First-principles data

Compound; Space group; Method; Result
Ag2MgGeO4; I-4; r²SCAN; "Ag root mean square displacement (1D RMSD) at 298 K 0.173 angstrom; Mg root mean square displacement (1D RMSD) at 298 K 0.110 angstrom; Ge root mean square displacement (1D RMSD) at 298 K 0.101 angstrom; O root mean square displacement (1D RMSD) at 298 K 0.122 angstrom"
ZnSe; R3m; r²SCAN; "Zn root mean square displacement (1D RMSD) at 298 K 0.113 angstrom; Se root mean square displacement (1D RMSD) at 298 K 0.098 angstrom"
CuGa2AsS2; I-4m2; r²SCAN; "Cu root mean square displacement (1D RMSD) at 298 K 0.122 angstrom; Ga root mean square displacement (1D RMSD) at 298 K 0.094 angstrom; As root mean square displacement (1D RMSD) at 298 K 0.088 angstrom; S root mean square displacement (1D RMSD) at 298 K 0.090 angstrom"
cervantite (antimony tetroxide); -; r²SCAN; "Sb root mean square displacement (1D RMSD) at 298 K 0.065 angstrom; O root mean square displacement (1D RMSD) at 298 K 0.081 angstrom"
Cu₂MgSiSe₂S₂; Fmm2, #42; r²SCAN; "Cu root mean square displacement (1D RMSD) at 298 K 0.128 angstrom; Mg root mean square displacement (1D RMSD) at 298 K 0.118 angstrom; Si root mean square displacement (1D RMSD) at 298 K 0.087 angstrom; Se root mean square displacement (1D RMSD) at 298 K 0.097 angstrom; S root mean square displacement (1D RMSD) at 298 K 0.096 angstrom"
Li₇TaO₆; R3, #146; r²SCAN; "Li root mean square displacement (1D RMSD) at 298 K 0.106 angstrom; Ta root mean square displacement (1D RMSD) at 298 K 0.060 angstrom; O root mean square displacement (1D RMSD) at 298 K 0.079 angstrom"
ZnMnSe2; P3m1; r²SCAN; "Zn root mean square displacement (1D RMSD) at 298 K 0.120 angstrom; Mn root mean square displacement (1D RMSD) at 298 K 0.124 angstrom; Se root mean square displacement (1D RMSD) at 298 K 0.109 angstrom"
TeSe; P1; r²SCAN+rVV10; "Te root mean square displacement (1D RMSD) at 298 K 0.117 angstrom; Se root mean square displacement (1D RMSD) at 298 K 0.123 angstrom"
Cu₂HgSiTe₃S; Cm, #8; r²SCAN+rVV10; "Cu root mean square displacement (1D RMSD) at 298 K 0.134 angstrom; Hg root mean square displacement (1D RMSD) at 298 K 0.158 angstrom; Si root mean square displacement (1D RMSD) at 298 K 0.097 angstrom; Te root mean square displacement (1D RMSD) at 298 K 0.106 angstrom; S root mean square displacement (1D RMSD) at 298 K 0.106 angstrom"
AgZnPS₄; I4̄, #82; r²SCAN; "Ag root mean square displacement (1D RMSD) at 298 K 0.155 angstrom; Zn root mean square displacement (1D RMSD) at 298 K 0.118 angstrom; P root mean square displacement (1D RMSD) at 298 K 0.096 angstrom; S root mean square displacement (1D RMSD) at 298 K 0.118 angstrom"
Ti₂O(PO₄)₂; P1̄, #2; r²SCAN; "Ti root mean square displacement (1D RMSD) at 298 K 0.087 angstrom; P root mean square displacement (1D RMSD) at 298 K 0.085 angstrom; O root mean square displacement (1D RMSD) at 298 K 0.113 angstrom"
MgBeTe₂; Pmn2₁, #31; r²SCAN+rVV10; "Mg root mean square displacement (1D RMSD) at 298 K 0.126 angstrom; Be root mean square displacement (1D RMSD) at 298 K 0.115 angstrom; Te root mean square displacement (1D RMSD) at 298 K 0.106 angstrom"